Simulation summary

crystal  space group  theory  remark  result
Ba2OsCoO6  Fm-3m  PBEsol  not the ground state; doubtful  E_VRH 158.1 GPa
MgPtNiIn  F-43m  PBEsol  -  E_VRH 82.17 GPa; Voigt-Reuss-Hill Poisson ratio ν_VRH 0.405
Mn3ZnGe2  P6/mmm  PBEsol  -  E_VRH 171.4 GPa; elastic stiffness constant C11 158.9 GPa; elastic stiffness constant C12 42.59 GPa; elastic stiffness constant C13 55.95 GPa; elastic stiffness constant C33 280.1 GPa; elastic stiffness constant C44 78.64 GPa
CoAu2In  Pmmm  PBEsol  -  E_VRH 125.9 GPa; maximum zone-centre vibrational frequency of the computational cell 180.1 cm-1; Voigt-Reuss-Hill Poisson ratio ν_VRH 0.358; longitudinal sound speed in the polycrystalline material 3.766 km s⁻¹; shear sound speed (polycrystalline) 1.773 km s⁻¹; θ_D^el 235.9 K
FePt2Ga  P4/mmm  PBEsol  -  E_VRH 199.0 GPa; elastic stiffness constant C11 288.1 GPa; elastic stiffness constant C12 185.0 GPa; elastic stiffness constant C13 179.5 GPa; elastic stiffness constant C33 301.4 GPa; elastic stiffness constant C44 72.41 GPa